First-principles data

With WC, we obtain for a sheet of CdTeMoO6 (space group P-421m) (1 layer) an ionization energy of 8.10 eV.
With DFT (PBE), we obtain for the (110) surface of rutile hafnium oxide (space group P4₂/mnm) (10.4 Å film) an ionization energy of 6.91 eV.
Calculations on the (010) surface of Al₅InP₃As₃ (space group Cm) (12.0 Å film) with DFT-LDA yield an ionization energy of 5.47 eV.
Calculations on the (10-10) surface of wurtzite GaN (space group P63mc) (5.5 Å film) with DFT (PBEsol) yield an ionization energy of 5.79 eV. In experiments on GaN (P63mc), the ionisation energy is 7.5 eV (p-type; sum of electron affinity and band gap).
Calculations on a (110) film of boron phosphide (BP) (about 10 Å thick, with N for the outermost P) with DFT (PBEsol) yield an ionization energy of 4.91 eV.
Calculations on the (110) surface of Cs₂NaScF₆ (space group Fm-3m) (6.1 Å film) with DFT (PBE) yield an ionization energy of 7.31 eV.
With PBE0@PBE, we obtain for a sheet of PbSnO2 (space group Imma) (1 layer) an ionization energy of 5.67 eV.
With PBE+D3(BJ), we obtain for the (100) surface of ordered Al₀.₅Ga₀.₅N (space group P-4m2) (14.1 Å film) an ionization energy of 5.62 eV.